Simulation summary

## AlCuTe₂ in #122, (110) surface, thickness t = 4.3 Å
DFT-PBE results
CBM depth below vacuum: 3.62 eV

## 2H-Si, (10-10) surface, slab thickness 16.6 Å, H-passivated
BLYP results
CBM depth below vacuum: 3.52 eV

## GaInP₂ in #31, (100) surface, thickness t = 6.0 Å
HSE06@PBE results
CBM depth below vacuum: 4.55 eV

## Ga₂NAs in #156, (11-20) surface, thickness t = 7.1 Å
r²SCAN+D4 results
CBM depth below vacuum: 4.30 eV